According to r2SCAN meta-GGA, an O atom (of a hydroxyl; neighbours In at 2.20 Å (which has 6 O), In at 2.20 Å (4 O), In at 2.25 Å (6 O); H at 0.999 Å; 1.0 Å from the defect) at an O vacancy holding two H (charge +2; as one H on metal and a hydroxyl; the missing O was bonded to 2 In, 1 Ga and 1 Zn; nearest metals In at 2.0 Å, In at 2.2 Å, Ga at 2.2 Å, Zn at 2.9 Å and Ga at 3.4 Å) in amorphous indium gallium zinc oxide with an atomic ratio of In:Ga:Zn = 3:1:2 (remark: such values missed their lab check; a learned potential made the glass) has a quadrupole coupling C_Q of ¹⁷O of -4.44 MHz and a field-gradient asymmetry η of 0.54.
According to r2SCAN+rVV10//rev-vdW-DF2, the reaction Rh(acac)(CO)2* + O* → Rh(CO)2* + CH3C(O)2CHC(CH3)O* on Rh(111) precovered with 5.1 O per nm² (1.57 nm² cell, acac: acetylacetonate) (remark: the same calculation in rev-vdW-DF2 missed its lab check on clean surfaces' barriers; the barrier may be too low, as DFT didn't follow the whole path; DFT didn't follow the whole path; the slab's lower magnetic state isn't used) has an activation barrier from the separately adsorbed reactants of 1.71 eV.
At the HSE06 hybrid DFT level, La–Y co-doped polar o-phase ZrO2 (Pca2_1) with La on 6.25% and Y on 6.25% of cation sites, compensated by vacancies on 3.12% of O sites (0 GPa, Zr28La2Y2O62 quasirandom supercell, single configuration) (remark: not checked against measurements; the polar phase is strongly distorted) shows a mean optical permittivity of 4.55.
According to r2SCAN meta-GGA, ordered Be-for-Ga substitution (1 per 8 Ga sites) in GaAs (gallium arsenide) (space group F-43m) (electrically neutral F-43m cell of Ga7BeAs8, shear loading along [11-2] on (111), fully relaxed apart from the imposed shear) has a strain normal to the plane (at 1.4% shear strain) of 0.0 %, a strain normal to the plane (at 3.5% shear strain) of 0.0 %, a strain normal to the plane (at 7% shear strain) of -0.1 %, a strain normal to the plane (at 10.5% shear strain) of -0.1 %, a strain normal to the plane (at 14% shear strain) of -0.1 % and a strain normal to the plane (at 17.5% shear strain) of -0.2 %.
According to RPBE ΔSCF on r2SCAN+rVV10 geometries, a surface Co atom (bonded to 3 H and 9 Co; level with the surface's top heavy atom; one of 16 alike) of Co(0001), with a full layer of H in fcc hollows (remark: about the mean of a spin-split line) has a core-level Co 2p3/2 binding-energy shift (relative to the substrate's own line) of -0.04 eV.
At the r2SCAN ΔSCF on HSE06 geometries level, a Si atom (bonded to 4 O at 1.63 to 1.64 Å; 5.5 Å into the amorphous SiO2 from the interface) in a stack of model 2 of an amorphous SiO2 film on amorphous InGaZnO4 (remark: atoms' shifts narrowly missed their lab check; one small model of the interface; the frozen core made Si's shifts 12% too large in test molecules) shows a core-level Si 2p binding-energy shift (relative to the mean line inside the amorphous SiO2) of -0.03 eV.
According to harmonic transition-state theory on r2SCAN+rVV10//rev-vdW-DF2, hydrogen loss from adsorbed CH3CH (CH3CH* → CH2CH* + H*) on the Mo/Si-terminated (110) slab of tetragonal MoSi2 (remark: the same calculation in rev-vdW-DF2 missed its lab check on barriers) has a log10 of the forward rate constant in s⁻¹ (200 °C) of 6.3, a log10 of the forward rate constant in s⁻¹ (300 °C) of 7.4, a log10 of the forward rate constant in s⁻¹ (400 °C) of 8.1 and a log10 of the backward rate constant in s⁻¹ (300 °C, per site at unit coverages) of 8.7.
At the r2SCAN with HSE06 band edges + a hydrogenic model with r2SCAN's band mass level, H substituting for O (HO) in WO3 (tungsten trioxide) (space group P21/c) (Wyckoff 4e, CN = 2 (W), ⟨d⟩ = 1.91 Å, best-case growth for incorporation, μ − μ(element) = -0.71 eV for H and -2.3 eV for O) (remark: a lower state may be missing; not checked against measurements) shows a formation energy with Fermi level at valence band top (charge 0) of 2.26 eV.